We ran DFT (r2SCAN) on the (101) surface of ScNiSi in Pnma and found that its non-dissociative H2S adsorption energy with the r2SCAN functional is -0.84 eV.
When the (001) facet of HgPd5As in #123 is calculated with DFT (r2SCAN), the non-dissociative H2S adsorption energy with the r2SCAN functional is -0.68 eV.
We ran DFT (r2SCAN) on the (100) facet of Ni6WNb in #25 and found that its non-dissociative H2S adsorption energy with the r2SCAN functional is -0.92 eV.